First-principles data

Q: What does r²SCAN give for RhHfSi [Pnma]?
A: The bulk modulus B0 is 203 GPa.

Q: What does r²SCAN give for inverse perovskite InNd3N?
A: The bulk modulus B0 is 81 GPa.